Calculated properties

gas-phase dissociative ionization e⁻ + ReMe4 → ReMe3 + CH3⁺ + 2 e⁻ by r2SCAN-D4//ωB97X-D3(BJ) (remark: not checked against measurements) => reaction threshold energy from thermochemistry at 0 K 12.72 eV
amorphous In-Ga-Zn oxide (In:Ga:Zn = 1:1:2), Zn atom (bonded to 4 O; 3.13 Å from the defect) at an O vacancy (charge +2; the missing O was bonded to 2 In and 2 Zn; nearest metals Zn at 1.7 Å, In at 2.6 Å, Ga at 3.0 Å, Zn at 3.1 Å and Zn at 3.2 Å) by HSE06 on r2SCAN geometries (remark: such values missed their lab check; a learned potential made the glass; includes a lasting rearrangement of the glass) => C_Q(⁶⁷Zn) 23.4 MHz
a single W adatom on one layer of pseudomorphic Ru on Rh(111) by DFT (PBEsol) (remark: not checked against measurements; the added element's arrangement is assumed) => surface migration energy by the hopping mechanism, easiest direction 0.554 eV
hydroxylated α-cristobalite SiO2(101) with 4.9 single silanols per nm², reaction O-HfCl3* + H2O + H2O → O-HfCl2(OH)* + HCl + H2O (co-reactant's ligand exchange; following O-H* + HfCl4 → O-HfCl3* + HCl; the grafted Hf is bonded to one O and one OH of the surface), periodic surface cell, 1.63 nm² by r2SCAN+rVV10 (remark: not checked against measurements) => co-adsorption energy of the two molecules in the initial state, with negative values meaning binding -1.93 eV, overall reaction energy, from separated reactants to separated products 0.23 eV, energy of the adsorbed products relative to the separated reactants, before desorption -0.64 eV, combined desorption energy of both gas-phase products 0.87 eV
3C-silicon carbide, As_i defect, defect charge of +5 by DFT (r2SCAN) => d_NN(As–C) 1.91 Å, k_stretch(As–C) for the nearest C 11.7 eV/Å², 2nd to 4th shortest As–C interatomic distance 1.93 Å, bond-stretching force constant between arsenic and each of its 2nd to 4th closest carbon atoms 10.4 eV/Å²
non-polar orthorhombic (Pbcn) HfO2 with uncompensated vacancies on 1.56% of the O sites, sharing the in-plane lattice of the polar phase's (001) film at -2% biaxial strain, in the orientation where its own energy is lowest, Hf32O63 computational cell by r2SCAN+rVV10 => effective number of nearest neighbors of Hf 5.7, average length of bonds to Hf 2.075 Å, effective number of nearest neighbors of O 2.9, average length of bonds to O 2.075 Å
In2O3 in the amorphous phase, O atom (bonded to 4 In at 2.15 to 2.33 Å), quenched, defect-free, sample ID 4 by r2SCAN with semicore states (remark: such values missed their lab check; a learned potential made the glass) => NQCC C_Q for ¹⁷O 3.39 MHz
[MoOF6]²⁻ in aqueous solution, pentagonal dipyramidal, spin singlet by B3LYP-D4/C-PCM with no outer waters => zero-point energy (ZPE) 40.2 kJ mol⁻¹, number of atoms directly bonded to the molybdenum atom 7
fcc copper, fluorine diffusing interstitially, path: the lowest for long-range travel by DFT (r2SCAN) => diffusion barrier 0.20 eV
aqueous conversion of [Hg(C2H7NO)(H2O)3]²⁺ (roughly trigonal bipyramidal, singlet, ligand bound by 1 alcohol OH and 1 amine N, protonated at coordinated alcohol O) to [Hg(C2H7NO)(H2O)4]²⁺ (square pyramidal, singlet, ligand bound by 1 amine N, protonated at alcohol O), balanced by liquid water; ligand, in any protonation state: ethanolamine by PBE0-D3(BJ)/SMD//B3LYP-D4 with no outer waters (remark: not checked against measurements) => standard Gibbs energy difference (products − reactants) at 25 °C 8.8 kJ mol⁻¹
wurtzite GaN with substitutional Be (8.33% of cations) and substitutional O (8.33% of anions), zero pressure, single Ga44Be4N44O4 SQS realization, uniform (no nucleation or domain walls) switching through the layered hexagonal structure by DFT (PBEsol) (remark: not checked against measurements) => ΔE_sw (switching barrier) 416.5 meV per formula unit, energy difference between the reversed and initial states at fixed dopant positions 1.9 meV per formula unit, half the switched polarization along c 132.4 μC cm⁻²
gas-phase reaction LaEt3 + NH3 → LaEt2(NH2) + C2H6 by PBE0-D3(BJ) (remark: not checked against measurements; the reactants first form a complex; the barrier from the reactants' complex may be much higher) => enthalpy of activation at 298 K (one step, relative to separated reactants) -31.2 kJ mol⁻¹, ΔS_act at 298 K, 1 bar (one step, reactants at infinite separation) -133 J/(mol K)
aqueous reaction H3PO4 + Zn(OH)(OGa(OH)2(H2O))(H2O)2 → Zn(OH)(OP(O)(OH)2)(H2O)2 + Ga(OH)3(H2O), purely implicit solvation in pure water, undissociated molecules at 1 M by ωB97M-V/SMD//B3LYP-D4 (remark: checked against only a few measurements) => ΔG at 25 °C -7.8 kJ mol⁻¹, reaction electronic energy 0.1 kJ mol⁻¹
free-standing (110) slab of tetragonal (P42/nmc) ZrO2 with 6 cation layers, Miller indices refer to a 3.6 × 3.6 × 5.2 Å cell, 1 O per 26 Å² cell on each surface replaced by 2 Cl each by one-shot HSE06 on r2SCAN+rVV10 orbitals and geometries (remark: this method missed its lab check; it may have no barrier to the lower form; only metastable; the k-mesh can miss a band edge) => IP (bulk VBM, higher-vacuum-level side) 9.74 eV, bulk-referenced ionization potential on the side with the lower vacuum level 9.72 eV
HF attack on an Al(OH)2(H2O)-NHAl(OH)2(H2O) cluster representing AlN with Al–N bond rupture in aqueous medium, plus 3 explicit H2O, etchant conc. 1 M, route beginning with attachment of the incoming group to the metal by ωB97M-V/SMD//B3LYP-D4 (remark: this method missed its lab check; the metal has fewer neighbors than in many solids, so may react far more easily than its film; the metal may hold too few waters; ωB97M-V's barriers on metals are below measured ones; forms with a further bridge, which can be much lower, were left out) => Gibbs free energy of activation ΔG‡ at 25 °C for the greatest climb from the reactants or any previously reached minimum 45.8 kJ mol⁻¹, log₁₀(k_TST/s⁻¹) per bond (25 °C, [etchant] = 1 M) 4.8
diamond (100) surface, initially bare with (2×1) symmetric dimers, with 4.0 × 10¹⁴ O atoms/cm² adsorbed, 1.01 nm^2 surface supercell by r2SCAN+rVV10 (remark: a rebuilt layer, which a real surface needn't reach; its electronic state is in doubt; r2SCAN+rVV10's magnetism here may be an artefact) => n_bb,broken per simulation cell 3
process e⁻ + Nb(OH)3 → Nb(OH)2 + OH⁻ (dissociative attachment, gas phase) by r2SCAN-D4//ωB97X-D3(BJ) (remark: not checked against measurements; a ground state's spin is unsure) => reaction threshold energy from thermochemistry at 0 K 2.61 eV
adsorbate-free Si(100) with buckled Si-Si dimers in a p(2×2) arrangement, C atom (bonded to 2 H and 2 C; 3.0 Å above the adsorbate-free surface's top heavy atom) of intact adsorbed BuSH, adsorbate coverage of 0.85 per nm² by HSE06 ΔSCF on r2SCAN+rVV10 geometries (remark: its lab check passed, but had no case like this) => carbon 1s ionisation energy referred to the adsorbate-free surface's vacuum level after calibration against a single measured line 290.49 eV
TaC (tantalum carbide) (Fm-3m, #225), molybdenum diffusing by the vacancy mechanism, substituting for Ta, as a complex with a vacant Ta site by optB86b-vdW on r2SCAN geometries (remark: not checked against measurements; a lower path may be missing; activation energies built on it missed their lab check) => migration barrier in all three dimensions 5.10 eV, E_saddle,max (solute hops) − E_min (solute–vacancy pair) 4.68 eV
reactant complex of the gas-phase reaction Hf(CH3O)3Cp + Si(OH)(CH3)(OSiH3)2 → Hf(OSi(CH3)(OSiH3)2)(CH3O)3 + CpH, singlet; second reactant: a molecular model of a silanol beside a methyl; surface modeled: a low-k organosilicate by ωB97X-D3(BJ) => length of the Hf–C bond that is cleaved in the reaction 2.51 Å, Hf–C Mayer BO (bond cleaved in the reaction) 1.67, length of the H–O bond that is cleaved in the reaction 0.98 Å, H–O Mayer BO (bond cleaved in the reaction) 0.83, distance between the Hf and O atoms that become bonded in the reaction 2.35 Å, Hf-O Mayer bond order (bond formed by the reaction) 0.38
gaseous MnMe, name: methylmanganese by CCSD(T)//ωB97X-D3(BJ) (remark: a ground state's spin is unsure) => IP_vert 6.75 eV
O vacancy decorated with 2 F atoms near the amorphous HfO2/amorphous InGa3Zn2O8 interface, 1.0 Å from interface 1 on the amorphous HfO2 side by hybrid DFT (HSE06) (remark: one site in one model; a metastable level; this method missed its lab check) => defect level (+2/+1) above E_V of a-InGa3Zn2O8 1.82 eV
HCOO adsorbed on the Pt(111) surface by rev-vdW-DF2 => minimum bond length from adsorbed-species oxygen to surface platinum 2.11 Å, adsorbate O–C bond length 1.26 Å, adsorbate C–H bond length 1.11 Å
aqueous cleavage of the Si-O bond of Si(OH)F2-OSiH3 (a cluster model of SiO2) by water (helped by acetic acid), extra explicit waters: 3, etchant: 1 M, mechanism: associative by ωB97M-V/SMD//B3LYP-D4 (remark: this method missed its lab check) => Gibbs free energy of activation ΔG‡ at 25 °C for the greatest climb from the reactants or any previously reached minimum 39.6 kJ mol⁻¹, log₁₀(k_TST/s⁻¹) per bond (25 °C, [etchant] = 1 M) 5.8, log_10 of the per-bond second-order Eyring rate constant (M⁻¹ s⁻¹) at 25 °C in the dilute limit 5.8
cubic boron arsenide, Ru_B defect, defect charge of +1 by HSE06 (partly with r2SCAN force constants) + T-matrix (remark: not checked against measurements; from a small supercell, whose images affect the defect strongly) => frequency of resonant phonon scattering 2.9 THz
ZnInGaO4 (indium gallium zinc oxide) (R3m, #160), N_O defect, Wyckoff 3a site, 3-fold coordinated by Ga, mean neighbour distance 1.91 Å by DFT (r2SCAN) => distance between N and its nearest neighbor Ga in the +1 charge state 1.95 Å, distance of the N atom from the lattice site, charge +1 0.24 Å, distance between N and its nearest neighbor Ga in the 0 charge state 1.93 Å, distance of the N atom from the lattice site, charge 0 0.04 Å, distance between N and its nearest neighbor Ga in the -1 charge state 1.87 Å, distance of the N atom from the lattice site, charge -1 0.09 Å
ligand-exchange pathway from MoCl5 + Si2H6 to MoHCl4 + SiH3SiH2Cl in the gas phase by PW6B95-D3(BJ)//ωB97X-D3(BJ) (remark: not checked against measurements) => 298 K reaction enthalpy -24.5 kJ mol⁻¹
Ru2Al3 (I4/mmm), randomly placed interstitial O atoms, 3.0 per 100 lattice sites by DFT (PBEsol) => g(E_F), electronic density of states per atom at the Fermi level 0.27 states/(eV atom)
nitrided SiO2 layer on (001)-oriented Si, N atom (bonded to 2 Si at 1.62 to 1.63 Å with an angle of 130°; 0.0 Å from the defect's centre; 1.8 Å into the amorphous SiO2 from the interface) at an N dangling bond (backed by two Si) (charge -1; 1.8 Å into the amorphous SiO2 from the interface) in a stack by HSE06 ΔSCF (remark: atoms' shifts narrowly missed their lab check; one small model of the interface) => N 1s core-level binding energy referenced to the Si VBM, calibrated against one measured line 394.34 eV
amorphous In-Ga oxide (In:Ga = 3:1), In atom (bonded to 5 O; to 6 O without the defect; 2.53 Å from the defect) at an O vacancy (charge 0; the missing O was bonded to 3 In and 1 Ga; nearest metals In at 1.9 Å, In at 2.2 Å, In at 2.5 Å, Ga at 3.1 Å and Ga at 3.5 Å) by LAK on r2SCAN geometries (remark: such values missed their lab check, which had only other elements; a learned potential made the glass; it may ionize in a larger cell; includes a lasting rearrangement of the glass; the sign means little, as η is near 1) => ¹¹⁵In quadrupolar coupling constant C_Q 282 MHz
gaseous CdCl, name: cadmium monochloride by B2GP-PLYP-D3(BJ)//ωB97X-D3(BJ) (remark: not checked against measurements) => IP_vert 8.74 eV, adiabatic ionization potential 8.67 eV, vertical EA 2.08 eV, EA_ad 2.35 eV, anion vertical detachment energy 2.68 eV
Σ65 (970)[001] symmetric tilt grain boundary in bcc Ta by RPBE (remark: not checked against measurements; may depend on the cell's size) => separation energy 3.74 J/m^2